Relaxed structures from a DFT study of P on Sb's site at the Sb core of the 90° Shockley partial in GaSb (F-43m)

They can include metastable forms and reference structures, such as a clean host or a free molecule. Learned potentials proposed many of the starting structures, and made any amorphous part.

The defect in the dipole's cell (Ga288PSb287, charge -2), relaxed in r2SCAN:
576
Lattice="21.2393 -21.3152 0.0118 23.7565 21.3152 -0.032 0 0 17.3492" pbc="T T T"
Sb 22.122 -18.21 0.016
Ga 24.595 -17.309 0.013
Sb 16.959 -14.669 0.006
Sb 24.489 -14.652 0.007
Ga 19.468 -13.769 0.011
Ga 26.954 -13.714 0
Sb 11.875 -11.117 0.018
Sb 19.437 -11.104 0.008
Ga 21.947 -10.215 0.005
Sb 21.981 -7.556 0.007
Ga 16.979 -6.655 -0.001
Ga 24.488 -6.658 0.001
Ga 31.922 -6.688 0.007
Ga 9.304 -6.628 0.014
Sb 9.212 -3.961 0.018
Sb 24.604 -4.002 0.005
Sb 31.951 -4.049 -0.002
Ga 4.152 -3.108 0.019
Ga 19.654 -3.115 0
Sb 20.007 -0.467 0.001
Sb 22.854 3.101 -0.003
Sb 15.516 3.233 -0.003
Ga 33.063 3.818 -0.009
Ga 25.385 3.999 -0.005
Ga 40.819 3.979 -0.021
Ga 17.996 4.051 -0.002
Sb 33.095 6.54 -0.012
Sb 18.067 6.684 -0.003
Sb 25.501 6.659 -0.005
Ga 28.026 7.539 -0.002
Ga 35.613 7.496 -0.014
Ga 20.55 7.568 -0.007
Sb 20.572 10.216 -0.007
Sb 28.063 10.204 -0.006
Ga 15.611 11.061 0.003
Ga 23.063 11.104 -0.012
Ga 30.583 11.085 0.001
Sb 15.586 13.697 0.03
Sb 23.026 13.758 -0.013
Sb 30.556 13.757 -0.01
Ga 25.517 14.65 -0.014
Sb 25.415 17.307 -0.017
Ga 20.405 18.179 -0.023
Ga 34.45 -3.273 0.125
Sb 3.794 -0.45 0.11
Ga 1.261 0.45 0.056
Ga 8.599 0.429 0.079
Ga 14.946 0.673 0.341
Sb 34.977 -0.696 0.531
Ga 12.658 0.663 1.34
Sb 37.58 -0.653 1.866
Sb 13.227 -3.867 2.002
Sb 11.877 3.156 2.021
Sb 30.627 -11.095 2.139
Ga 13.172 -6.558 2.093
Ga 38.001 -3.254 2.144
Ga 15.856 -3.051 2.143
Sb 31.028 -0.478 2.079
Ga 26.228 0.458 2.133
Ga 42.493 0.462 2.132
Ga 36.928 3.803 2.13
Ga 7.029 4.055 2.122
Ga 14.287 4.151 2.129
Sb 36.88 6.529 2.139
Ga 9.416 7.595 2.093
Sb 19.28 13.759 2.145
Sb 21.653 17.284 2.145
Ga 24.119 18.192 2.145
Sb 18.377 -18.202 2.173
Ga 20.867 -17.302 2.181
Sb 20.747 -14.649 2.176
Sb 28.189 -14.621 2.152
Ga 15.645 -13.818 2.173
Ga 23.239 -13.76 2.172
Sb 15.646 -11.125 2.168
Sb 23.2 -11.104 2.169
Ga 33.127 -10.28 2.151
Ga 10.62 -10.176 2.187
Ga 18.169 -10.221 2.178
Ga 25.689 -10.201 2.169
Sb 33.115 -7.658 2.154
Sb 25.717 -7.55 2.167
Sb 10.634 -7.475 2.178
Sb 18.208 -7.546 2.186
Ga 35.592 -6.815 2.243
Ga 20.736 -6.666 2.177
Ga 28.212 -6.663 2.156
Sb 5.458 -3.974 2.196
Sb 20.859 -4.002 2.187
Sb 28.303 -4.011 2.155
Ga 23.386 -3.098 2.171
Ga 30.801 -3.137 2.172
Ga 7.965 -3.025 2.232
Sb 16.409 -0.435 2.243
Sb 23.69 -0.445 2.178
Ga 18.902 0.438 2.203
Sb 34.273 2.978 2.238
Sb 4.594 3.098 2.172
Sb 19.149 3.094 2.169
Sb 26.629 3.101 2.161
Ga 21.645 3.998 2.17
Ga 29.208 3.958 2.151
Sb 29.291 6.633 2.161
Sb 21.762 6.657 2.164
Sb 14.351 6.762 2.16
Ga 31.845 7.472 2.171
Ga 16.848 7.563 2.163
Ga 24.264 7.556 2.164
Sb 16.855 10.196 2.167
Sb 24.304 10.216 2.162
Sb 31.87 10.176 2.162
Ga 19.325 11.108 2.156
Ga 26.81 11.11 2.161
Sb 26.788 13.773 2.16
Ga 21.762 14.634 2.154
Ga 29.297 14.676 2.163
Sb 23.765 20.85 2.153
Sb 35.564 -4.192 2.309
Ga 5.09 0.455 2.263
Sb 7.681 -0.36 2.421
Ga 33.51 0.41 2.451
Sb 12.668 -0.382 3.872
Ga 12.08 -2.979 4.226
Sb 41.237 -0.474 4.249
Ga 38.667 0.427 4.189
Ga 10.671 4.108 4.221
Sb 10.654 6.736 4.247
Sb 16.963 -14.666 4.34
Sb 24.476 -14.661 4.343
Ga 19.473 -13.773 4.343
Ga 26.954 -13.768 4.335
Sb 11.881 -11.129 4.345
Sb 19.443 -11.11 4.341
Sb 26.904 -11.123 4.333
Ga 14.39 -10.174 4.326
Ga 21.951 -10.222 4.339
Ga 29.386 -10.25 4.315
Sb 21.988 -7.562 4.339
Sb 29.379 -7.62 4.324
Sb 14.409 -7.477 4.301
Ga 31.879 -6.844 4.321
Ga 24.491 -6.659 4.334
Sb 31.873 -4.232 4.313
Sb 39.204 -4.06 4.347
Sb 24.607 -4.003 4.333
Ga 27.113 -3.107 4.323
Sb 27.383 -0.454 4.319
Ga 1.224 0.449 4.336
Ga 29.89 0.419 4.262
Sb 15.434 3.1 4.275
Sb 22.863 3.104 4.339
Sb 38.309 3.072 4.304
Sb 8.204 3.226 4.325
Ga 17.924 3.976 4.33
Ga 25.394 4.004 4.328
Ga 40.828 3.986 4.304
Sb 18.038 6.63 4.328
Sb 25.514 6.668 4.329
Ga 20.522 7.54 4.329
Ga 35.629 7.479 4.32
Ga 13.128 7.601 4.33
Ga 28.04 7.557 4.324
Sb 13.118 10.221 4.332
Sb 20.554 10.196 4.323
Sb 28.087 10.23 4.325
Ga 15.622 11.028 4.347
Ga 23.045 11.091 4.329
Ga 30.614 11.131 4.322
Sb 23.008 13.747 4.325
Sb 30.622 13.823 4.321
Ga 18.05 14.61 4.334
Ga 25.498 14.639 4.323
Sb 25.383 17.296 4.318
Ga 20.404 18.19 4.308
Sb 22.118 -18.21 4.352
Ga 24.595 -17.311 4.352
Ga 16.955 -6.617 4.353
Ga 9.389 -6.508 4.356
Sb 17.043 -3.943 4.365
Sb 9.414 -3.796 4.36
Ga 4.112 -3.12 4.351
Ga 19.617 -3.093 4.354
Sb 3.743 -0.461 4.354
Sb 19.971 -0.444 4.435
Ga 15.153 0.427 4.393
Ga 22.514 0.453 4.38
Sb 30.429 3.048 4.35
Ga 33.053 3.874 4.421
Sb 33.089 6.573 4.378
Sb 15.606 13.651 4.373
Ga 34.295 -3.307 4.471
Ga 8.791 0.659 4.694
Sb 33.802 -0.708 4.911
Ga 11.073 0.65 5.696
Sb 31.201 -0.668 6.279
Sb 37.683 -0.488 6.448
Sb 11.818 3.141 6.37
Ga 9.425 7.575 6.437
Sb 18.345 -18.214 6.518
Ga 20.843 -17.319 6.519
Sb 20.732 -14.661 6.518
Sb 28.184 -14.615 6.519
Ga 15.698 -13.76 6.51
Ga 23.228 -13.774 6.515
Sb 15.672 -11.086 6.493
Sb 23.187 -11.116 6.512
Sb 30.629 -11.104 6.482
Ga 10.628 -10.188 6.518
Ga 18.193 -10.206 6.508
Ga 25.677 -10.219 6.501
Ga 33.117 -10.249 6.512
Sb 25.699 -7.569 6.505
Sb 33.106 -7.628 6.518
Sb 10.636 -7.487 6.52
Sb 18.23 -7.542 6.504
Ga 35.598 -6.81 6.541
Ga 20.755 -6.663 6.508
Ga 28.194 -6.703 6.497
Ga 13.169 -6.563 6.492
Sb 28.258 -4.059 6.499
Sb 5.428 -4.01 6.507
Sb 20.881 -4.005 6.505
Sb 13.216 -3.869 6.482
Ga 30.753 -3.264 6.469
Ga 37.945 -3.15 6.494
Ga 7.921 -3.054 6.506
Ga 23.41 -3.102 6.508
Sb 23.751 -0.453 6.524
Ga 42.452 0.442 6.456
Ga 26.265 0.468 6.511
Sb 4.589 3.11 6.511
Sb 19.123 3.088 6.509
Sb 26.619 3.114 6.505
Ga 14.302 4.007 6.462
Ga 21.634 3.99 6.503
Ga 29.176 3.991 6.494
Ga 37.028 3.962 6.517
Ga 7.036 4.065 6.52
Sb 36.948 6.636 6.494
Sb 14.327 6.656 6.481
Sb 21.753 6.654 6.502
Sb 29.282 6.659 6.5
Ga 16.82 7.511 6.496
Ga 24.261 7.544 6.499
Ga 31.82 7.536 6.516
Sb 16.85 10.147 6.505
Sb 24.298 10.204 6.497
Sb 31.86 10.217 6.501
Ga 19.322 11.071 6.497
Ga 26.806 11.092 6.495
Sb 19.29 13.719 6.495
Sb 26.773 13.754 6.49
Ga 21.758 14.643 6.491
Ga 29.28 14.644 6.485
Sb 21.65 17.3 6.488
Ga 24.121 18.203 6.488
Sb 23.777 20.863 6.48
Sb 35.561 -4.187 6.585
Ga 15.81 -3.01 6.559
Sb 7.331 -0.438 6.612
Ga 4.848 0.447 6.559
Ga 18.672 0.446 6.596
Sb 34.507 3.041 6.58
Sb 16.067 -0.349 6.744
Ga 35.212 0.454 6.79
Sb 11.07 -0.415 8.204
Sb 14.446 -7.526 8.639
Ga 11.71 -3.01 8.551
Sb 27.561 -0.457 8.613
Ga 30.157 0.433 8.592
Sb 30.477 3.083 8.634
Ga 10.683 4.089 8.557
Sb 10.644 6.716 8.606
Ga 13.127 7.566 8.646
Sb 22.11 -18.214 8.691
Ga 24.585 -17.315 8.688
Sb 16.964 -14.658 8.687
Sb 24.482 -14.658 8.683
Ga 19.472 -13.763 8.69
Ga 26.948 -13.722 8.676
Sb 11.885 -11.117 8.694
Sb 19.442 -11.098 8.685
Sb 26.915 -11.081 8.673
Ga 14.405 -10.206 8.668
Ga 21.952 -10.211 8.682
Ga 29.406 -10.21 8.651
Sb 21.988 -7.55 8.684
Sb 29.42 -7.569 8.667
Ga 16.985 -6.652 8.676
Ga 24.497 -6.654 8.68
Ga 31.911 -6.713 8.684
Ga 9.304 -6.63 8.688
Sb 31.951 -4.075 8.676
Sb 39.19 -4.066 8.653
Sb 9.212 -3.963 8.691
Sb 17.108 -3.99 8.671
Sb 24.62 -3.994 8.682
Ga 4.145 -3.108 8.691
Ga 19.661 -3.111 8.681
Ga 27.136 -3.097 8.677
Sb 20.022 -0.464 8.684
Sb 41.326 -0.474 8.667
Ga 1.22 0.442 8.718
Ga 22.545 0.45 8.681
Ga 38.792 0.377 8.711
Sb 38.327 3.033 8.682
Sb 8.266 3.107 8.658
Sb 22.858 3.101 8.675
Sb 15.514 3.234 8.674
Ga 33.077 3.913 8.695
Ga 25.389 3.999 8.679
Ga 40.82 3.991 8.67
Ga 17.994 4.054 8.676
Sb 33.097 6.602 8.67
Sb 18.064 6.687 8.675
Sb 25.503 6.659 8.672
Ga 28.029 7.535 8.677
Ga 35.636 7.495 8.671
Ga 20.546 7.575 8.672
Sb 13.119 10.192 8.657
Sb 20.567 10.224 8.676
Sb 28.064 10.202 8.669
Ga 15.618 11.018 8.668
Ga 23.058 11.109 8.664
Ga 30.583 11.085 8.679
Sb 15.599 13.641 8.682
Sb 23.019 13.763 8.662
Sb 30.556 13.757 8.665
Ga 18.044 14.606 8.655
Ga 25.511 14.654 8.661
Sb 25.406 17.311 8.656
Ga 20.396 18.186 8.659
Ga 34.447 -3.28 8.786
Sb 3.767 -0.452 8.777
Ga 8.597 0.427 8.751
Ga 14.941 0.675 9.018
Sb 34.91 -0.698 9.137
Ga 12.654 0.663 10.016
Sb 13.227 -3.867 10.676
Sb 11.875 3.156 10.697
Sb 28.186 -14.621 10.828
Ga 23.24 -13.758 10.85
Sb 15.65 -11.123 10.847
Sb 23.203 -11.102 10.847
Sb 30.621 -11.094 10.818
Ga 33.115 -10.268 10.836
Ga 25.693 -10.197 10.847
Sb 33.102 -7.645 10.847
Sb 25.726 -7.546 10.848
Ga 28.221 -6.656 10.839
Ga 13.173 -6.557 10.768
Sb 28.325 -4.003 10.847
Ga 37.979 -3.243 10.849
Ga 15.857 -3.05 10.817
Sb 37.497 -0.64 10.847
Sb 23.764 -0.445 10.849
Ga 26.341 0.444 10.824
Ga 42.492 0.456 10.839
Sb 4.592 3.098 10.844
Sb 19.148 3.098 10.845
Sb 26.65 3.098 10.835
Ga 21.646 4 10.845
Ga 7.027 4.055 10.796
Ga 14.285 4.151 10.806
Sb 36.886 6.528 10.841
Sb 29.301 6.625 10.836
Sb 21.762 6.658 10.838
Sb 14.35 6.762 10.84
Ga 9.412 7.595 10.77
Ga 16.847 7.565 10.845
Ga 24.264 7.557 10.839
Sb 24.304 10.217 10.835
Sb 31.87 10.184 10.844
Ga 19.321 11.114 10.844
Ga 26.811 11.109 10.835
Sb 19.274 13.766 10.849
Sb 26.787 13.773 10.831
Ga 21.758 14.638 10.831
Ga 29.296 14.675 10.837
Sb 21.648 17.286 10.825
Ga 24.115 18.192 10.823
Sb 23.764 20.85 10.843
Sb 18.372 -18.207 10.863
Ga 20.861 -17.304 10.861
Sb 20.747 -14.649 10.854
Ga 15.648 -13.816 10.859
Ga 10.623 -10.175 10.863
Ga 18.173 -10.217 10.856
Sb 10.635 -7.475 10.851
Sb 18.215 -7.542 10.863
Ga 35.602 -6.88 10.876
Ga 20.744 -6.661 10.855
Sb 35.583 -4.284 10.925
Sb 5.456 -3.974 10.867
Sb 20.876 -3.997 10.863
Ga 23.408 -3.093 10.853
Ga 30.831 -3.138 10.857
Ga 7.963 -3.026 10.904
Sb 31.096 -0.484 10.871
Sb 16.408 -0.434 10.916
Ga 18.9 0.441 10.877
Ga 5.085 0.454 10.925
Sb 34.276 3.002 10.895
Ga 36.934 3.802 10.859
Ga 29.228 3.944 10.851
Ga 31.849 7.483 10.868
Sb 16.853 10.196 10.852
Sb 7.676 -0.361 11.089
Ga 33.554 0.431 11.061
Sb 12.666 -0.383 12.546
Ga 12.079 -2.979 12.899
Sb 15.434 3.099 12.949
Ga 10.671 4.113 12.896
Sb 10.656 6.742 12.922
Sb 22.128 -18.206 13.026
Ga 24.602 -17.302 13.026
Sb 16.958 -14.685 13.02
Sb 24.486 -14.65 13.018
Ga 19.467 -13.779 13.02
Ga 26.964 -13.75 13.011
Sb 11.88 -11.121 13.024
Sb 19.444 -11.114 13.017
Sb 26.922 -11.101 13.011
Ga 14.39 -10.172 13.003
Ga 21.952 -10.22 13.015
Ga 29.404 -10.21 12.994
Sb 21.995 -7.56 13.016
Sb 29.418 -7.572 13.008
Sb 14.41 -7.475 12.976
Ga 24.5 -6.651 13.015
Ga 31.908 -6.721 13.011
Ga 16.956 -6.615 13.027
Ga 9.388 -6.508 13.029
Sb 31.923 -4.093 13.043
Sb 24.631 -3.997 13.014
Sb 17.045 -3.941 13.037
Sb 9.413 -3.795 13.032
Ga 4.115 -3.121 13.024
Ga 19.621 -3.091 13.024
Ga 27.142 -3.095 13.024
Sb 34.932 -0.718 12.956
Sb 3.761 -0.46 13.027
Sb 27.486 -0.453 13.028
Sb 41.296 -0.47 13.001
Ga 22.533 0.45 13.034
Ga 1.252 0.455 13.007
Sb 30.452 3.036 13.044
Sb 38.299 3.002 13.038
Sb 22.87 3.102 13.008
Sb 8.204 3.229 12.998
Ga 17.922 3.981 13.007
Ga 25.403 3.997 13.004
Ga 40.803 3.96 12.994
Sb 18.036 6.635 13.009
Sb 25.517 6.663 13
Ga 20.523 7.537 13.004
Ga 35.624 7.49 13.005
Ga 13.128 7.612 13.007
Ga 28.045 7.55 12.998
Sb 13.121 10.235 13.009
Sb 20.556 10.192 13
Sb 28.089 10.226 12.997
Ga 15.624 11.048 13.03
Ga 23.046 11.09 13.003
Ga 30.614 11.131 13.003
Sb 23.011 13.745 12.998
Sb 30.621 13.823 12.997
Ga 25.501 14.637 12.996
Ga 18.038 14.654 13.031
Sb 25.387 17.293 12.991
Ga 20.415 18.199 12.995
Sb 39.193 -4.003 13.061
Ga 34.397 -3.276 13.057
Sb 19.983 -0.444 13.097
Ga 38.698 0.324 13.099
Ga 15.151 0.426 13.065
Ga 33.071 3.846 13.11
Sb 33.098 6.557 13.062
Sb 15.603 13.673 13.051
Ga 30.04 0.378 13.153
Ga 8.791 0.662 13.364
Ga 11.072 0.651 14.369
Sb 11.818 3.142 15.043
Ga 42.563 0.448 15.136
Ga 14.303 4.007 15.134
Ga 9.434 7.596 15.111
Sb 18.369 -18.219 15.191
Ga 20.857 -17.31 15.194
Sb 20.742 -14.653 15.192
Sb 28.194 -14.603 15.194
Ga 15.687 -13.769 15.182
Ga 23.237 -13.762 15.189
Sb 15.668 -11.093 15.167
Sb 23.199 -11.104 15.186
Sb 30.646 -11.079 15.155
Ga 10.622 -10.182 15.193
Ga 18.188 -10.21 15.182
Ga 25.689 -10.197 15.176
Ga 33.131 -10.202 15.182
Sb 33.135 -7.57 15.188
Sb 10.633 -7.483 15.195
Sb 18.228 -7.545 15.177
Sb 25.723 -7.546 15.183
Ga 20.752 -6.664 15.18
Ga 28.22 -6.652 15.176
Ga 35.627 -6.726 15.222
Ga 13.168 -6.562 15.166
Sb 35.604 -4.088 15.248
Sb 5.43 -4.009 15.182
Sb 20.878 -4.007 15.176
Sb 28.329 -4.008 15.19
Sb 13.215 -3.869 15.156
Ga 7.924 -3.054 15.18
Ga 23.406 -3.103 15.178
Ga 15.809 -3.011 15.23
Ga 30.795 -3.03 15.187
Ga 37.955 -2.922 15.179
Sb 23.742 -0.454 15.187
Sb 31.507 -0.502 15.167
P 37.755 -0.487 15.158
Ga 4.859 0.452 15.233
Ga 26.253 0.46 15.17
Sb 34.524 2.912 15.238
Sb 4.597 3.116 15.185
Sb 19.125 3.086 15.179
Sb 26.626 3.108 15.179
Ga 21.637 3.985 15.172
Ga 29.188 3.991 15.179
Ga 36.992 3.96 15.184
Ga 7.043 4.075 15.194
Sb 21.756 6.648 15.172
Sb 36.934 6.632 15.174
Sb 14.329 6.657 15.153
Sb 29.282 6.657 15.177
Ga 16.818 7.525 15.177
Ga 24.263 7.54 15.169
Ga 31.825 7.518 15.195
Sb 16.844 10.166 15.192
Sb 24.301 10.201 15.168
Sb 31.861 10.206 15.179
Ga 19.323 11.071 15.17
Ga 26.808 11.09 15.167
Sb 19.295 13.718 15.164
Sb 26.776 13.752 15.163
Ga 21.766 14.637 15.168
Ga 29.282 14.646 15.161
Sb 21.663 17.29 15.162
Ga 24.133 18.198 15.165
Sb 23.852 20.863 15.167
Sb 7.338 -0.436 15.286
Ga 35.401 0.29 15.349
Ga 18.672 0.445 15.257
Sb 16.068 -0.35 15.413
Sb 11.071 -0.413 16.878
Ga 38.845 0.339 17.094
Ga 30.009 0.375 17.141
Ga 11.71 -3.008 17.226
Ga 10.685 4.093 17.231
Sb 26.922 -11.073 17.346
Ga 14.398 -10.211 17.339
Ga 29.413 -10.198 17.324
Sb 29.433 -7.557 17.34
Sb 14.442 -7.529 17.312
Sb 17.102 -3.992 17.344
Sb 39.189 -4.043 17.284
Ga 27.11 -3.095 17.337
Sb 27.451 -0.454 17.324
Sb 41.369 -0.478 17.289
Ga 22.522 0.452 17.337
Sb 30.438 3.031 17.321
Sb 38.331 2.995 17.303
Sb 8.268 3.11 17.333
Sb 10.649 6.721 17.277
Ga 13.132 7.57 17.314
Sb 13.125 10.199 17.318
Ga 18.043 14.622 17.306
